{"compound": "clean Pd(111) surface", "system": "surface Pd atom (bonded to 9 Pd, and to Si of the adsorbate; level with the adsorbate-free surface's top heavy atom; one of 2 alike) beside reacted SiH2I2 (split into SiH (on Pd), H (on Pd) and 2 × I (on Pd)), coverage 0.95 per nm²", "method": "r2SCAN ΔSCF on r2SCAN+rVV10 geometries", "remark": "its lab check passed, but had no case like this; other products may be lower", "Pd 3d5/2 BE (vs. E_F, one-point calibration to experiment) [eV]": 335.85, "ΔBE(Pd 3d5/2) vs. the substrate peak [eV]": 0.76, "Pd 3d5/2 CLS in the initial-state approximation, relative to the substrate peak [eV]": 0.21, "final-state component of the Pd 3d5/2 CLS (referenced to the substrate line) [eV]": 0.55}